Simulation summary

formula & system & theory & remark & Zn 1s binding energy shift in the initial-state approximation, relative to the Zn mean in the pristine film [eV] & initial-state Zn 1s core-level binding energy shift relative to the same atom in the defect-free structure [eV] \\
\hline
amorphous InGaZnO4 of low density (5.53 g/cm³) & Zn atom (bonded to 5 O; 2.22 Å from the defect) at an O vacancy with one H 4.3 Å away (charge +1; as H on metal; the missing O was bonded to 3 Ga and 1 Zn; the metals nearest to the vacant site are Ga at 2.1 Å, Zn at 2.2 Å, Ga at 2.4 Å, Ga at 2.5 Å and Ga at 3.1 Å) & r2SCAN & not checked against measurements; a learned potential made the glass; the structure isn't a minimum in HSE06; without the cell's charged background, about 0.2 eV higher per unit of positive charge; with the core hole its sign may differ & 0.19 & 0.43 \\
amorphous gallium-zinc oxide (1:2 Ga:Zn) & Zn atom (bonded to 4 O; 3.65 Å from the defect) at interstitial H (charge +1; as a hydroxyl; nearest metals Ga at 2.4 Å, Zn at 2.5 Å, Zn at 2.6 Å, Zn at 2.8 Å and Ga at 2.9 Å) & r2SCAN & not checked against measurements; a learned potential made the glass; includes a lasting rearrangement of the glass; without the cell's charged background, about 0.2 eV higher per unit of positive charge; with the core hole its sign may differ & 0.09 & -0.08 \\
amorphous In-Ga-Zn-O (In:Ga:Zn = 1:3:2) & Zn atom (bonded to 4 O; 3.86 Å from the defect) at an O vacancy holding one H (charge -1; as H on metal; the missing O was bonded to 2 Ga and 1 Zn; nearest metals Ga at 1.5 Å, Ga at 1.6 Å, Zn at 2.0 Å, Ga at 3.5 Å and Zn at 3.5 Å) & r2SCAN & not checked against measurements; a learned potential made the glass; metals trap two of the electrons, and in HSE06 such forms are almost never as stable as charge +1; without the cell's charged background, about 0.2 eV higher per unit of positive charge; with the core hole its sign may differ & 0.12 & -0.07 \\
amorphous In-Ga-Zn-O (In:Ga:Zn = 5:1:6) & Zn atom (bonded to 4 O; 3.32 Å from the defect) (the lower in shift of 2 such) at an O vacancy holding one H (charge -1; as H on metal; the missing O was bonded to 2 In and 1 Ga; nearest metals Ga at 1.6 Å, In at 1.7 Å, In at 2.4 Å, Zn at 3.3 Å and Zn at 3.7 Å) & r2SCAN & not checked against measurements; a learned potential made the glass; it may ionize in a larger cell; metals trap two of the electrons, and in HSE06 such forms are almost never as stable as charge +1; without the cell's charged background, about 0.2 eV higher per unit of positive charge; with the core hole its sign may differ & -0.07 & -0.12 \\
amorphous indium-zinc oxide (1:3 In:Zn) & Zn atom (bonded to 4 O; 3.60 Å from the defect) at an O vacancy (charge 0; the missing O was bonded to 4 Zn; nearest metals Zn at 1.2 Å, Zn at 1.5 Å, Zn at 2.6 Å, Zn at 3.0 Å and Zn at 3.0 Å) & r2SCAN & not checked against measurements; a learned potential made the glass; it may ionize in a larger cell; includes a lasting rearrangement of the glass; with the core hole its sign may differ & -0.09 & 0.11 \\
amorphous In-Ga-Zn-O (In:Ga:Zn = 1:2:1) & Zn atom (bonded to 4 O; 3.80 Å from the defect) at an O vacancy holding one H (charge -1; as H on metal; the missing O was bonded to 1 In, 1 Ga and 1 Zn; nearest metals Ga at 1.6 Å, Zn at 1.7 Å, In at 2.5 Å, Zn at 3.2 Å and Ga at 3.2 Å) & r2SCAN & not checked against measurements; a learned potential made the glass; metals trap two of the electrons, and in HSE06 such forms are almost never as stable as charge +1; without the cell's charged background, about 0.2 eV higher per unit of positive charge; with the core hole its sign may differ & 0.27 & -0.46 \\
amorphous indium-zinc oxide (1:5 In:Zn) & Zn atom (bonded to 4 O; 2.55 Å from the defect) at interstitial H (charge +1; as a hydroxyl; nearest metals Zn at 2.4 Å, Zn at 2.5 Å, Zn at 2.5 Å, Zn at 2.6 Å and Zn at 2.6 Å) & r2SCAN & not checked against measurements; a learned potential made the glass; includes a lasting rearrangement of the glass; without the cell's charged background, about 0.2 eV higher per unit of positive charge; with the core hole its sign may differ & 0.01 & 0.14 \\
amorphous indium-zinc oxide (2:1 In:Zn) & Zn atom (neighbours O at 1.96, 1.96 and 2.00 Å; H at 1.71 Å; nearest metal Zn at 3.05 Å; 1.71 Å from the defect) at an O vacancy holding two H (charge 0; as two H on metals; the missing O was bonded to 2 In and 2 Zn; nearest metals Zn at 2.1 Å, In at 2.3 Å, In at 2.5 Å, In at 3.0 Å and Zn at 3.3 Å) & r2SCAN & not checked against measurements; a learned potential made the glass; includes a lasting rearrangement of the glass; with the core hole its sign may differ & 0.53 & 0.53 \\
amorphous In-Ga-Zn-O (In:Ga:Zn = 1:1:2) & Zn atom (bonded to 4 O; 3.99 Å from the defect) (the lower in shift of 2 such) at interstitial H (charge -1; as H on metal; nearest metals Ga at 1.6 Å, In at 2.2 Å, Zn at 2.6 Å, Zn at 2.7 Å and Ga at 3.6 Å) & r2SCAN & not checked against measurements; a learned potential made the glass; usually not the lowest form at this charge; includes a lasting rearrangement of the glass; without the cell's charged background, about 0.2 eV higher per unit of positive charge; with the core hole its sign may differ & -0.22 & 0.22 \\
amorphous In-Ga-Zn-O (In:Ga:Zn = 2:1:2) & Zn atom (bonded to 4 O; 3.41 Å from the defect) at an O vacancy with one H 3.5 Å away (charge -1; as H on metal; the missing O was bonded to 1 In, 1 Ga and 1 Zn; the metals nearest to the vacant site are Zn at 1.7 Å, In at 1.9 Å, In at 2.4 Å, Zn at 3.3 Å and In at 3.4 Å) & r2SCAN & not checked against measurements; a learned potential made the glass; it may ionize in a larger cell; metals trap two of the electrons, and in HSE06 such forms are almost never as stable as charge +1; without the cell's charged background, about 0.2 eV higher per unit of positive charge; with the core hole its sign may differ & 0.43 & 0.25 \\
amorphous gallium-zinc oxide (1:1 Ga:Zn) & Zn atom (bonded to 4 O; 3.89 Å from the defect) at interstitial H (charge -1; as H on metal; nearest metals Zn at 1.6 Å, Zn at 1.8 Å, Ga at 3.1 Å, Ga at 3.2 Å and Zn at 3.3 Å) & r2SCAN & not checked against measurements; a learned potential made the glass; usually not the lowest form at this charge; without the cell's charged background, about 0.2 eV higher per unit of positive charge; with the core hole its sign may differ & 0.38 & 0.01 \\
amorphous In-Zn oxide (In:Zn = 1:2) & Zn atom (bonded to 4 O; 3.83 Å from the defect) at interstitial H (charge -1; as a hydroxyl; nearest metals Zn at 2.5 Å, Zn at 2.6 Å, Zn at 2.7 Å, Zn at 2.8 Å and Zn at 2.9 Å) & r2SCAN & not checked against measurements; a learned potential made the glass; it may ionize in a larger cell; metals trap two of the electrons, and in HSE06 such forms are almost never as stable as charge +1; includes a lasting rearrangement of the glass; without the cell's charged background, about 0.2 eV higher per unit of positive charge; with the core hole its sign may differ & 0.34 & 0.28 \\